Computed values

| crystal | symmetry | functional | result |
|---|---|---|---|
| Sc₂B₃C | Pmm2, no. 25 | r2SCAN | electron occupation of the 3d subshell per scandium atom 1.9; centroid of the occupied Sc 3d PDOS (EF = 0) -2.86 eV; electron occupation of the 2p subshell per boron atom 2.5; centroid of the occupied B 2p PDOS (EF = 0) -4.51 eV; electron occupation of the 2p subshell per carbon atom 3.3; centroid of the occupied C 2p PDOS (EF = 0) -5.41 eV |
| Ta₄Rh₅In intermetallic | P4/mmm, no. 123 | r2SCAN | electron occupation of the 5d subshell per tantalum atom 3.8; centroid of the occupied Ta 5d PDOS (EF = 0) -2.72 eV; electron occupation of the 4d subshell per rhodium atom 8.3; centroid of the occupied Rh 4d PDOS (EF = 0) -3.07 eV; electron occupation of the 5s subshell per indium atom 1.0; centroid of the occupied In 5s PDOS (EF = 0) -6.85 eV |
| NbAl₂ intermetallic | Cmmm, no. 65 | r2SCAN | electron occupation of the 4d subshell per niobium atom 4.7; centroid of the occupied Nb 4d PDOS (EF = 0) -2.51 eV; electron occupation of the 3p subshell per aluminum atom 2.0; centroid of the occupied Al 3p PDOS (EF = 0) -3.95 eV |
| sodium protactinium hafnium selenide Na₂Pa₂HfSe₆ | C2/m, no. 12 | r2SCAN+rVV10 | electron occupation of the 6d subshell per protactinium atom 2.6; electron occupation of the 5f subshell per protactinium atom 1.8; centroid of the occupied Pa 5f PDOS (EF = 0) -1.19 eV; electron occupation of the 5d subshell per hafnium atom 2.8; electron occupation of the 4p subshell per selenium atom 4.5; centroid of the occupied Se 4p PDOS (EF = 0) -3.79 eV |